Simulation summary

## the gas-phase dissociative electron attachment e⁻ + Mo(NtBu)(NMe2) → Mo(NMe2) + NtBu⁻
B2GP-PLYP-D3(BJ)//ωB97X-D3(BJ) results
remark: not checked against measurements
thermodynamic energy threshold E_thr at 0 K: 4.83 eV

## dissociative attachment process e + WOBr4 → O⁻ + WBr4 in the gas phase
ωB97M-V//ωB97X-D3(BJ) results
remark: not checked against measurements; unsure, as CCSD(T) disagrees
thermodynamic energy threshold E_thr at 0 K: 4.15 eV

## adsorbate cyclo[C(CCH3)CCHCHCH] on a NiAl(110) slab with Al and Ni both in the terminating layer
RPBE//rev-vdW-DF2 results
remark: the same calculation in rev-vdW-DF2 missed its lab check
ΔE_form (ref. CH4(g) and H2(g)): 10.38 eV

## ZnO:Zr (P63mc, [Zr] = 1.2×10²¹ cm⁻³, 2.78% of Zn sites), periodic dopants in the neutral charge state, lattice vectors of the r2SCAN-relaxed undoped host, spin-orbit effects omitted
HSE06 on r2SCAN geometries results
remark: not checked against measurements
Fermi level position above the CBM (pristine host, same electron density, compensating jellium): 1.751 eV

## ordered Sc0.125Al0.875N [Cm], Ti_Sc, alloy with ordered site occupancies
DD-RSH-CAM results
remark: this method missed its lab check
highest stable defect charge state: 1 e
minimum stable charge state: -1 e

## imidazole adsorbed on Ru(0001), with a quarter layer of O in hcp hollows (2×2), molecularly adsorbed at 0.99 per nm²
rev-vdW-DF2 results
shortest bond from adsorbate N to surface Ru: 2.17 Å

## gas-phase dissociative electron attachment e⁻ + cyclopentanone → C5H7O⁻ (SMILES O=C1[CH]CCC1) + H
PBE0-D3(BJ)//ωB97X-D3(BJ) results
remark: not checked against measurements
thermodynamic energy threshold E_thr at 0 K: 2.25 eV

## the gas-phase dissociative electron attachment e⁻ + HfH(iPr)3 → HfH(iPr)2 + iPr⁻
B2GP-PLYP-D3(BJ)//ωB97X-D3(BJ) results
remark: not checked against measurements
thermodynamic energy threshold E_thr at 0 K: 3.60 eV